Calculated properties

* CGeSi₄(010) (space group #44), film thickness 7.2 Å: LDA work function 4.92 eV
* titanium(IV) sulfide (TiS₂) (space group #164), two-dimensional crystal, 4 layers thick: PBE+D3(BJ) work function 5.83 eV
* tantalum tungsten carbide (Ta₄WC₅) (space group #71), (010) facet, film thickness 8.8 Å: PBE work function 3.68 eV
* CoWP (space group Pnma), (001) surface, 13.4 Å film: PBEsol work function 4.40 eV